We ran HSE06 on CaRh2TlSi [I4mm] (at 5 GPa) and found that its V/N is 18.5 Å3/atom.